Calculated properties

dissociative attachment (e + WH → W + H⁻, gas phase) was studied in r2SCAN-D4//ωB97X-D3(BJ) (remark: not checked against measurements; a ground state's spin is unsure), where its 0 K thermochemical threshold energy equals 2.12 eV.

Ru1 Ta1 [P4/mmm] (r²SCAN geometry) was studied in r2SCAN with spin–orbit coupling (remark: the lattice has imaginary phonons at 295 K in one or more functionals), where its ⟨v_F⟩ equals 5.78 ×10⁵ m/s.

Within RPBE//r2SCAN+rVV10, the etch step (*Ge)(*GeCl)(*Si)SiCl + HCl(g) → (*GeCl)(*Si)SiCl2 + *GeH (HCl breaking the Si-Ge back bond) on Si₀.₅Ge₀.₅(100)-(2×1) with its dimer atoms each bearing one Cl (lateral cell area of 1.22 nm²) (remark: not checked against measurements; one random arrangement of the alloy) is found to have an E_ads of the reactant prior to reaction (more negative = stronger binding) of 0.06 eV and a reaction energy referenced to the separated reactants of 1.02 eV.

Within r2SCAN meta-GGA, substitutional Co on the Zn site at the (111) intrinsic stacking fault in ZnSe (zinc selenide) [F-43m] (net charge 0 e) (remark: not checked against measurements) is found to have an E_seg at the site nearest the fault plane, negative for binding of 0.021 eV, a minimum segregation energy among sites near the fault, negative if attractive of 0.005 eV and a change in fault energy per 1% of sites, estimated for a dilute random solid solution of 0.4 mJ/m².

Within transition-state theory on RPBE, a single nickel adatom at an A-type step, with its square microfacet, on Co(0001) (remark: the same calculation in r2SCAN+rVV10 missed its lab check on barriers) is found to have a rate constant k(25 °C) per path for descent of the step by hopping of 110 s⁻¹, a rate constant k(100 °C) per path for descent of the step by hopping of 14000 s⁻¹, a rate constant k(250 °C) per path for descent of the step by hopping of 3.4e+06 s⁻¹ and a rate constant k(400 °C) per path for descent of the step by hopping of 7.1e+07 s⁻¹.

Within PBE0-D3(BJ)//ωB97X-D3(BJ), the gas-phase dissociative electron attachment e⁻ + InHMe → InMe⁻ + H (remark: not checked against measurements) is found to have a 0 K thermochemical threshold energy of 1.15 eV.

the gas-phase reaction BCl(OiPr)2 → B(OiPr)2 + Cl was studied in CCSD(T)//PBE0-D3(BJ) (remark: not checked against measurements), where its bond dissociation enthalpy at 298 K equals 510.5 kJ/mol.

the O–O-preserving pathway for Hf–N cleavage by H₂O₂(aq) in a Hf(OH)₃-NH₂ cluster representing the oxidized surface of hafnium nitride (3 additional explicit water molecules, 1 M etchant, pathway in which the metal first binds the incoming group) was studied in PBE0-D3(BJ)/SMD//B3LYP-D4 (remark: this method missed its lab check; includes the metal's uptake of water; the metal may hold too few waters), where its relative Gibbs energy of IM3 (bond unbroken, new non-aqua ligand on the metal center, separated reactants = 0, 25 °C) equals -124.6 kJ/mol, its relative Gibbs energy of TS4 (Hf-N bond breaking, 25 °C, separated reactants set to zero) equals -77.1 kJ/mol and its relative free energy of the product complex (PC) at 25 °C, with the sum of the isolated reactants set to zero equals -105.8 kJ/mol.